DFT results

| formula | space group | method | result |
|---|---|---|---|
| Cs2B12Br12 | R-3 | r²SCAN+rVV10 | minimum B–B interatomic distance 1.77 Å; shortest B–Br bond length 1.95 Å; shortest Cs–Br bond length 3.65 Å |
| RbBiHgCl$_{6}$ | P$\bar{3}$1c | r²SCAN+rVV10 | shortest Hg–Cl bond length 2.68 Å; shortest Bi–Cl bond length 2.72 Å; shortest Rb–Cl bond length 3.24 Å |
| Mg$_{5}$Pd$_{3}$ | I4/mcm | r²SCAN | minimum Mg–Mg interatomic distance 2.67 Å; minimum Pd–Pd interatomic distance 2.67 Å; shortest Mg–Pd bond length 2.70 Å |
| SrCdMnF$_{6}$ | P4$_{2}$nm | r²SCAN+U | shortest Mn–F bond length 2.12 Å; shortest Cd–F bond length 2.23 Å; shortest Sr–F bond length 2.37 Å |
| Hf$_{5}$Sn$_{3}$ | P6$_{3}$/mcm | r²SCAN | minimum Hf–Hf interatomic distance 2.85 Å; shortest Hf–Sn bond length 2.89 Å |
| Au$_{2}$Be | I4/mmm | r²SCAN | shortest Au–Be bond length 2.51 Å |
| Na$_{2}$BeO$_{2}$ | P2$_{1}$/c | r²SCAN | shortest Be–O bond length 1.52 Å; shortest Na–O bond length 2.23 Å |
| Ca$_{3}$Ta$_{2}$O$_{8}$ | Cmce | r²SCAN | shortest Ta–O bond length 1.84 Å; shortest Ca–O bond length 2.27 Å |